r2SCAN predicts that Nb₂WCo₉ (P4/mmm) has a mean Bader basin volume (Nb) of 12.0 Å³, a mean Bader basin volume (W) of 13.2 Å³ and a mean Bader basin volume (Co) of 11.4 Å³.

r2SCAN+rVV10 gives La₂SnSe (I4₁/amd) a mean Bader charge (La) of 1.55 e, a mean Bader charge (Sn) of -1.68 e and a mean Bader charge (Se) of -1.41 e.

r2SCAN gives ScRuIn (Cmcm) a theoretical band gap of 0.00 eV.

r2SCAN predicts that Ni₃Ir (P6₃/mmc) has a mean Bader charge (Ni) of 0.17 e and a mean Bader charge (Ir) of -0.51 e.

r2SCAN gives LaTiGe (I4/mmm) an interband ε2 (3 eV) of 14 and an interband ε2 (5 eV) of 8.3.

r2SCAN predicts that ScCrP (P-62m) has an energy of formation of -0.98 eV/atom.

r2SCAN gives CuMn4PaS8 (R3m) a nearest neighbours (Cu–S) of 2.30 Å, a nearest neighbours (Mn–S) of 2.36 Å and a nearest neighbours (Pa–S) of 2.64 Å.

r2SCAN+rVV10 gives CsReBr₆ (C2/c) a quadrupole coupling size (Re) of 417 MHz and a highest NQR line (Re) of 118 MHz.

r2SCAN+rVV10 shifted to the HSE06 gap predicts that C₅H₉DyN₂O₈ (C222₁) has a refractive index at long wavelengths of 1.59, an electronic permittivity of 2.52, a refractive index at 589 nm of 1.61, a birefringence at long wavelengths of 0.061, a birefringence at 589 nm of 0.062 and a Abbe number of 51.

r2SCAN+U gives Rb2KCeCl6 (P21/c) a mean Bader charge (Rb) of 0.88 e, a mean Bader charge (K) of 0.86 e, a mean Bader charge (Ce) of 2.09 e and a mean Bader charge (Cl) of -0.79 e.

r2SCAN predicts that Sc₅AuGa₄ (P4/mmm) has a theoretical band gap with spin-orbit coupling of 0.00 eV.

r2SCAN predicts that HfFeSb (F-43m) has a volume of 19.1 Å³/atom.